Computed values

At the MACE-MPA-0 (machine-learned potential) level, monoclinic Si<sub>2</sub>PN<sub>3</sub> (P2<sub>1</sub>) (remark: without LO-TO splitting) shows a top zone-centre optical mode of 569 1/cm.

According to r²SCAN, trigonal Hf<sub>6</sub>CN<sub>2</sub> (P-31m) (ε<sub>biax</sub> = -1.5% in the (10-10) plane) has a density of electronic states g(E) within roughly 0.2 eV on either side of the Fermi level of 0.770 states/eV per atom, an elastic strain energy of 9.230 meV per atom and an average in-plane normal stress (+ tensile, − compressive) of -6.425 GPa.

At the PBEsol level, SrNb2S6 (P-31m) (remark: without LO-TO splitting) shows a top zone-centre optical mode of 376 1/cm.

At the r²SCAN level, Na4AuH3 (Fmmm) shows a directional harmonic mean hole mass ⟨1/m<sub>h</sub>*⟩⁻¹ of 0.655 mₑ.

According to r2SCAN+D3(BJ), trigonal ordered In<sub>0.25</sub>Ga<sub>0.75</sub>BSe<sub>2</sub> (P3m1) has an enthalpy of formation of -0.2 eV atom⁻¹.

At the B3LYP level, monoclinic ordered Zn<sub>0.5</sub>Hg<sub>0.5</sub>Se (P2<sub>1</sub>/m) (at the lattice parameters of ZnHgS<sub>2</sub>) shows a calculated energy band gap of 1.4 eV.

At the r2SCAN+D3(BJ) level, monoclinic SiCl<sub>4</sub> (C2/c) shows an optical transition energy (median) of 11.13 eV.

At the r²SCAN level, tetragonal Hf<sub>6</sub>RuRh (I4/mmm) shows a density of electronic states g(E) within roughly 0.2 eV on either side of the Fermi level of 0.962 states/eV per atom, a G<sub>Hill</sub> of 61.72 GPa, a Hill Young's modulus E<sub>H</sub> of 160.9 GPa, a C<sub>11</sub> of 216.2 GPa, a C<sub>12</sub> of 111.3 GPa and a C<sub>13</sub> of 99.98 GPa.

At the r²SCAN level, hexagonal CrSe (P6<sub>3</sub>/mmc) shows a calculated energy band gap of 0.0 eV.

According to r²SCAN, orthorhombic ordered GeSe<sub>0.8</sub>Te<sub>0.2</sub> (Immm) has a ρ of 5.811 g/cm^3, an average nearest-neighbour interatomic distance of 2.818 Å, a lattice constant a of 4.023 Å, a b lattice parameter of 5.703 Å, a unit-cell parameter c of 20.09 Å and a mean distance d<sub>avg</sub> of the 6 nearest atoms from the Ge site of 2.847 Å.

At the EAM (force field) level, tetragonal Cu<sub>5</sub>Al<sub>4</sub> (I4/mmm) (uniaxially strained by -2% along [100]) shows a mean atomic volume of 13 Å3/atom.

According to r²SCAN, tetragonal Lu<sub>2</sub>Ni<sub>4</sub>InSi<sub>3</sub> (P-4m2) has a density of electronic states g(E) within roughly 0.2 eV on either side of the Fermi level of 0.512 states/eV per atom.

At the PBEsol level, CsTl2NbSe4 (I-42m) shows a calculated E<sub>g</sub>^dir of 1.957 eV.

At the PBEsol level, Rh8Li3ZnGe4 (I4/mmm) shows an enthalpy of formation of -0.5 eV atom⁻¹.

At the SevenNet-l3i5 (machine-learned potential) level, rhombohedral ordered ScP<sub>0.8</sub>Sb<sub>0.2</sub> (R-3m) shows a mean atomic volume of 20 Å3/atom.

According to PBEsol, orthorhombic ordered Hf<sub>2</sub>In<sub>0.5</sub>Ga<sub>0.5</sub> (Cmmm) (uniaxially strained by +2.4% along [010]) has a mean atomic volume of 20 Å3/atom.

At the PBEsol level, half-Heusler YNiSb (ε<sub>biax</sub> = -1.6% in the (001) plane) shows an elastic strain energy of 8.690 meV per atom.

At the r²SCAN level, tetragonal Ti<sub>3</sub>Ir<sub>4</sub> (I4/mmm) shows a mean atomic volume of 15 Å3/atom.

At the PBEsol level, Cs2GeCl5Br (I4mm) (-1.5% uniaxial strain along [001]) shows an elastic strain energy of 0.422 meV per atom and a uniaxial stress σ (positive in tension) of -0.176 GPa.

At the r²SCAN level, orthorhombic Cs<sub>2</sub>TlCl<sub>3</sub> (Immm) shows an enthalpy of formation of -1.9 eV atom⁻¹.

According to PBEsol, orthorhombic SrZrO<sub>3</sub> (Cmcm) (at 2.5 GPa) has a calculated energy band gap of 3.6 eV.

At the r²SCAN level, hexagonal Ag<sub>2</sub>PbSnO<sub>4</sub> (P-6m2) shows a mean atomic volume of 17 Å3/atom.

At the r2SCAN+SOC level, orthorhombic SrAg<sub>2</sub>Pt (Cmcm) (at the lattice parameters of SrMg<sub>2</sub>Pt) shows a density of electronic states g(E) within roughly 0.2 eV on either side of the Fermi level of 0.332 states/eV per atom.

At the PBEsol level, tetragonal FePt<sub>4</sub>Pd<sub>4</sub> (I4/mmm) (at the lattice parameters of FePt<sub>4</sub>Ni<sub>4</sub>) shows an average nearest-neighbour interatomic distance of 2.560 Å and a mean distance d<sub>avg</sub> of the 12 nearest atoms from the Pd site of 2.610 Å.

At the LDA level, L12 VPd<sub>3</sub> (parallel spin alignment) shows a net spin moment of 0.3 Bohr magnetons per atom.

At the PBEsol level, tetragonal MnFe<sub>5</sub>Tl<sub>4</sub> (P4/mmm) shows a density of electronic states g(E) within roughly 0.2 eV on either side of the Fermi level of 1.014 states/eV per atom, a spin polarization near the Fermi level of -41.22 % and a highest spin magnetic moment among all atomic sites of 2.502 μ_B.

At the vdW-DF3-opt2 level, NiAs-type ZrTe (P6<sub>3</sub>/mmc) (remark: doubtful) shows an average Fermi velocity of 3.092 10⁵ m/s.

At the PBEsol level, monoclinic YAlPAs (Cm) shows a mean atomic volume of 23 Å3/atom.

According to HSE06, monoclinic K<sub>4</sub>LiCuAsBi (Cm) has a calculated energy band gap of 1.3 eV.

According to PBEsol, Cd6InSb (I4/mmm) has a mean atomic volume of 23 Å3/atom.

According to r²SCAN, orthorhombic W<sub>4</sub>Ru<sub>2</sub>CoCu (Amm2) (+2% [001] uniaxial strain, lateral dimensions fixed) has an average nearest-neighbour interatomic distance of 2.683 Å, a shortest Ru–X distance (X in the first shell) of 2.698 Å and a largest Ru–ligand distance in the first coordination shell of 2.775 Å.

At the SCAN+rVV10 level, rhombohedral PtAuPb<sub>2</sub> (R-3m) shows a mean atomic volume of 23 Å3/atom.